Computed values

Crystal & Symmetry & Case & Method & Remark & Result \\
\hline
Li2CaSiO4 & I-42m & (100) surface, 10.0 Å film & r2SCAN & - & surface energy σ 1.15 J/m² \\
orthorhombic Ga$_2$Rh$_5$As & Pbam & neutral vacancy on the Rh sublattice (next to 2 As, 4 Ga and 8 Rh), pure-element reservoirs, 32-atom supercell & SevenNet-0 (machine-learned potential) & - & formation energy 0.86 eV \\
tetragonal Pd$_2$LaSb$_2$ & P4/nmm & - & PBEsol & - & DOS near E$_F$ (about ±0.4 eV) 0.403 states/eV per atom \\
orthorhombic Al$_2$CuAg & Imm2 & - & PBE & - & K$_0$ 100 GPa \\
triclinic Al$_4$W & P1 & neutral vacancy on the Al sublattice (site 1 of 7), supercell of 30 atoms, under tungsten-rich conditions & r2SCAN & - & formation energy 3.00 eV \\
NiAl3 & P21/m & - & PBEsol & - & shortest interatomic distance 2.488 angstrom \\
In4GaSb5 & Cm & (010) surface, 9.3 Å film & PBE & - & electron affinity (EA) 3.90 eV \\
Y3SiF5 & P-62m & neutral F vacancy (2-fold site), 27-atom cell, from the pure elements & SevenNet-0 (machine-learned potential) & - & formation energy 5.27 eV \\
trigonal CuNiCo & P3m1 & (11$\bar{2}$0) surface, 3.8 Å thick film & PBE & - & DOS near E$_F$ (about ±0.2 eV) 1.269 states/eV per atom; degree of spin polarisation around E$_F$ -73.50 %; largest local magnetic moment (spin contribution) 1.916 μ_B \\
hexagonal MoHfN$_2$ & P$\bar{6}$m2 & - & PBE & - & DOS near E$_F$ (about ±0.4 eV) 0.529 states/eV per atom \\
Lu2Si2O7 & C2/m & (110) surface, 10.6 Å film & revPBE & doubtful: it includes the strain energy of another functional's geometry & surface energy σ 0.88 J/m² \\
face-centered cubic technetium & - & substitutional Mn, 1 out of 27 & PBE & - & lattice parameter a 3.861 angstrom; average distance from the dopant site to its 12 nearest neighbors 2.720 angstrom; change in cell volume per atom -0.566 % \\
Mo$_2$W$_2$S$_5$Se$_3$ & - & I at the Se position (site 2 of 3) in a sheet, 11.1% I substitution & PBEsol & doubtful & electron affinity (EA) 3.70 eV \\
ferroelectric LiTaO3 & R3c & (11-20) surface, 5.1 Å film & HSE06@PBE & - & valence band maximum below the vacuum level 7.51 eV \\
trigonal HgMnSSe & P3m1 & - & PBEsol & - & largest local magnetic moment (spin contribution) 4.034 μ_B \\
MnBi2Se2Te2 & R-3m & - & PBE+D3(BJ) & - & calculated widest band gap in the vicinity of the Fermi level 0.441 eV; calculated gap between the highest occupied and lowest unoccupied levels 0.441 eV \\
BiSbSeSTe & - & freestanding sheet & PBEsol & - & lattice parameter a 4.091 angstrom; average distance from each atom to its closest neighbor 2.785 angstrom; vertical distance between the top and bottom atoms 7.283 angstrom; average bond length from Se to its 3 closest atoms 2.831 angstrom; average bond length from S to its 3 closest atoms 2.705 angstrom \\
cubic Laves phase Fe$_2$Sc & - & Zr at the Sc position, 1 out of 8 & PBE & - & substitutional energy -0.15 eV \\
cubic WIn$_3$ & Fm$\bar{3}$m & - & PBE & - & DOS near E$_F$ (about ±0.4 eV) 1.112 states/eV per atom; maximum zone-centre vibrational frequency of the computational cell 118.2 cm⁻¹ \\
rhombohedral Cu$_3$Co & R$\bar{3}$m & (11$\bar{2}$0) surface, 7.5 Å thick film & MEAM (force field) & - & surface energy σ 1.54 J/m² \\
tetragonal calcium diazenide & I4/mmm & - & LDA & - & calculated E$_{gap}$ 0.00 eV \\
monoclinic Zn$_4$CdSSe$_4$ & Cm & neutral vacancy on the Zn sublattice (site 2 of 4), pure-element reservoirs, 30-atom supercell & revPBE & doubtful: it includes the strain energy of another functional's geometry & formation energy 2.58 eV \\
rhombohedral InSbTe$_3$ & R3m & freestanding sheet, thickness 1 layer & LDA & - & calculated E$_{gap}$ 0.29 eV \\
monoclinic manganese selenide & C2/m & neutral Se-on-Mn antisite, +2% biaxial strain in the (11$\bar{2}$0) plane, 36-atom supercell & PBEsol & - & largest local magnetic moment (spin contribution) 4.090 μ_B \\